Computed values

Calculations on solid Co(tmeda)(hfac)2 (molecular crystal, space group P21/c, Z = 4 in the primitive cell) with rev-vdW-DF2 yield a mass density of 1.799 g cm⁻³ and a unit-cell length along the unique axis of 10.277 angstrom.
Calculations on polar orthorhombic (Pca21) ZrO2 with uncompensated vacancies on 1.56% of the O sites ((111) film at -2% biaxial strain, Zr32O63 cell) with r2SCAN+rVV10 yield a density ρ of 6.170 g cm⁻³ and an effective phonon frequency of the polar modes of 322 cm⁻¹.
Calculations on polar orthorhombic (Pca21) HfO2 ((101) thin film under +1% biaxial strain) with r2SCAN+rVV10 yield a density ρ of 10.439 g cm⁻³ and an effective phonon frequency of the polar modes of 302 cm⁻¹.
With r2SCAN+rVV10, we obtain for monoclinic (P21/c) ZrO2 with Mg on 6.25% of the cation sites and compensating vacancies on 3.12% of the O sites (clamped to the polar phase's (001) plane at -2% biaxial strain, in its own lowest orientation, one quasi-random Zr30Mg2O62 cell) a density ρ of 5.766 g cm⁻³ and an effective phonon frequency of the polar modes of 363 cm⁻¹.
With r2SCAN+rVV10, we obtain for P21/c-phase ZrO2 doped with molybdenum (6.25% of cation sites), charge-balanced by cation vacancies (3.12% of cation sites) (zero stress, one Zr29Mo2O64 special quasirandom structure (SQS)) a density ρ of 5.780 g cm⁻³ and an effective phonon frequency of the polar modes of 343 cm⁻¹.
With r2SCAN+rVV10, we obtain for monoclinic P21/c Hf0.5Zr0.5O2 doped with 6.25% Si on the cation sites (in-plane lattice fixed to the polar phase's (001) plane at -2% biaxial strain, most stable orientation of this phase, one Hf15Zr15Si2O64 special quasirandom structure) (remark: the monoclinic phase is strongly distorted) a density ρ of 7.819 g cm⁻³ and an effective phonon frequency of the polar modes of 339 cm⁻¹.
Calculations on polar orthorhombic (Pca21) Hf0.5Zr0.5O2 with Si on 6.25% of the cation sites (zero stress, one Hf15Zr15Si2O64 special quasirandom structure (SQS)) with r2SCAN+rVV10 yield a density ρ of 7.935 g cm⁻³ and an effective phonon frequency of the polar modes of 292 cm⁻¹.
Calculations on monoclinic ZrO2, space group P21/c, doped with lutetium (18.8% of cation sites) and containing 4.69% compensating oxygen vacancies (zero stress, one Zr26Lu6O61 special quasirandom structure (SQS)) with r2SCAN+rVV10 (remark: the monoclinic phase is strongly distorted) yield a density ρ of 6.435 g cm⁻³ and an effective phonon frequency of the polar modes of 328 cm⁻¹.
Calculations on wurtzite Al0.67Sc0.33N with 2.08% Ca and 2.08% Hf on the cation sublattice (zero stress, one Al30Sc16HfCaN48 special quasirandom structure (SQS)) with r2SCAN+rVV10 yield a density ρ of 3.575 g cm⁻³, an effective polar phonon frequency normal to the c axis of 603 cm⁻¹ and an effective frequency of polar phonons polarised along c of 481 cm⁻¹.
With r2SCAN+rVV10, we obtain for wurtzite AlN with Zn on 6.25% of the cation sites and compensating vacancies on 2.08% of the N sites (stress-free, one quasi-random Al45Zn3N47 cell) a density ρ of 3.397 g cm⁻³, an effective polar phonon frequency normal to the c axis of 659 cm⁻¹ and an effective frequency of polar phonons polarised along c of 597 cm⁻¹.
Calculations on polar orthorhombic (Pca21) Hf0.5Zr0.5O2 with Ti on 6.25% of the cation sites (stress-free, one quasi-random Hf15Zr15Ti2O64 cell) with r2SCAN+rVV10 yield a density ρ of 8.070 g cm⁻³ and an effective phonon frequency of the polar modes of 298 cm⁻¹.
With r2SCAN+rVV10, we obtain for Pca2_1 ZrO2:V with 12.5% V and 3.12% charge-compensating vacancies, both on the cation sublattice (zero stress, one Zr27V4O64 special quasirandom structure (SQS)) a density ρ of 5.658 g cm⁻³ and an effective phonon frequency of the polar modes of 280 cm⁻¹.
With r2SCAN+rVV10, we obtain for vacancy-compensated Ga-doped Pca2₁ Hf0.5Zr0.5O2, Ga on 12.5% of cation sites and vacancies on 3.12% of O sites ((111) layer biaxially strained by 0%, one Hf14Zr14Ga4O62 quasirandom cell, no configurational averaging) a density ρ of 7.854 g cm⁻³ and an effective phonon frequency of the polar modes of 291 cm⁻¹.
Calculations on amorphous Ru50Ta50 (a-Ru50Ta50) (spin-unpolarized) with DFT-r2SCAN (remark: not checked against measurements; a learned potential made the glass) yield a density (ρ) of 14.50 g cm⁻³ and a density of states at the Fermi level of 0.72 states/(eV atom).
Calculations on monoclinic HfO2, space group P21/c, doped with ytterbium (18.8% of cation sites) and containing 4.69% compensating oxygen vacancies (zero stress, one Hf26Yb6O61 special quasirandom structure (SQS)) with r2SCAN+rVV10 yield a density ρ of 9.856 g cm⁻³ and an effective phonon frequency of the polar modes of 336 cm⁻¹.
Calculations on HfO2 in the tetragonal P42/nmc phase with 3.12% lanthanum and 3.12% tantalum substitution on the cation sublattice (zero stress, one Hf30LaTaO64 special quasirandom structure (SQS)) with r2SCAN+rVV10 (remark: the tetragonal cell is distorted, and is tetragonal only on average) yield a density ρ of 10.385 g cm⁻³ and an effective phonon frequency of the polar modes of 198 cm⁻¹.